Calculated properties

According to PET-MAD-S 1.6 (machine-learned potential), Ca1 Se3 Sn2 (P$\bar{3}$m1, No. 164) has a C44 of 41.66 GPa, a Voigt-Reuss-Hill Poisson ratio ν$_{VRH}$ of 0.267, a longitudinal acoustic velocity (polycrystalline average) of 4.141 km s⁻¹, a v$_t$ (polycrystal) of 2.335 km s⁻¹ and a θ$_D$ from the mean sound velocity of 256.9 K.

According to PET-OMat-S (machine-learned potential), Ag1 Au1 Ge1 Te4 Zn1 (I$\bar{4}$, No. 82) (1 + 1 superlattice) has a C44 of 22.37 GPa, a Γ-point frequency of the computational cell's topmost phonon branch of 196.3 1/cm, a Voigt-Reuss-Hill Poisson ratio ν$_{VRH}$ of 0.333, a longitudinal acoustic velocity (polycrystalline average) of 3.192 km s⁻¹, a v$_t$ (polycrystal) of 1.597 km s⁻¹ and a θ$_D$ from the mean sound velocity of 169.4 K.

According to PET-MAD-S 1.6 (machine-learned potential), Al1 Ba2 Ga1 H2 Sn2 (P3m1, No. 156) (1 + 1 superlattice) has a C44 of 32.76 GPa, a Voigt-Reuss-Hill Poisson ratio ν$_{VRH}$ of 0.212, a longitudinal acoustic velocity (polycrystalline average) of 3.961 km s⁻¹, a v$_t$ (polycrystal) of 2.393 km s⁻¹ and a θ$_D$ from the mean sound velocity of 272.2 K.

According to PET-MAD-S 1.6 (machine-learned potential), Pb2 S1 Se1 Sn2 Te2 (R$\bar{3}$m, No. 166) (4 + 4 superlattice) has a C44 of 36.73 GPa, a Voigt-Reuss-Hill Poisson ratio ν$_{VRH}$ of 0.276, a longitudinal acoustic velocity (polycrystalline average) of 3.274 km s⁻¹, a v$_t$ (polycrystal) of 1.821 km s⁻¹ and a θ$_D$ from the mean sound velocity of 193.5 K.

When InP (F-43m) is measured, the Poisson's ratio is 0.36, the longitudinal speed of sound is 5.13 km/s, the transverse speed of sound is 3.1 km/s and the Debye temperature is 322 K (calorimetric, low-temperature specific heat). When InP (cubic, F-43m) is measured, the Knoop hardness is 430 kgf/mm². At the GGA-PBEsol level, wurtzite InP (P6$_3$mc, No. 186) shows a C44 of 26.50 GPa, a Voigt-Reuss-Hill Poisson ratio ν$_{VRH}$ of 0.293, a Vickers hardness (empirical model) of 4.827 GPa, a longitudinal acoustic velocity (polycrystalline average) of 4.787 km s⁻¹, a v$_t$ (polycrystal) of 2.589 km s⁻¹ and a θ$_D$ from the mean sound velocity of 292.7 K.

According to GGA-PBEsol, Cu2ScAlO4 (R-3m) (1 + 1 superlattice) has a C44 of 25.89 GPa, a median optical excitation energy of 4.930 eV, a Voigt-Reuss-Hill Poisson ratio ν$_{VRH}$ of 0.342, a longitudinal acoustic velocity (polycrystalline average) of 6.976 km s⁻¹, a v$_t$ (polycrystal) of 3.417 km s⁻¹ and a θ$_D$ from the mean sound velocity of 509.5 K.

At the PET-OMat-S (machine-learned potential) level, As2 Ca1 Rb2 Sr1 (P$\bar{4}$m2, No. 115) shows a C44 of 5.29 GPa, a Voigt-Reuss-Hill Poisson ratio ν$_{VRH}$ of 0.292, a longitudinal acoustic velocity (polycrystalline average) of 3.090 km s⁻¹, a v$_t$ (polycrystal) of 1.673 km s⁻¹ and a θ$_D$ from the mean sound velocity of 165.1 K.

At the PET-MAD-S 1.6 (machine-learned potential) level, Al1 Ga1 Y1 Zn2 (P4/nmm, No. 129) (1 + 1 superlattice) shows a C44 of 52.92 GPa, a Γ-point frequency of the computational cell's topmost phonon branch of 304.5 1/cm, a Voigt-Reuss-Hill Poisson ratio ν$_{VRH}$ of 0.252, a longitudinal acoustic velocity (polycrystalline average) of 5.064 km s⁻¹, a v$_t$ (polycrystal) of 2.916 km s⁻¹ and a θ$_D$ from the mean sound velocity of 368.1 K.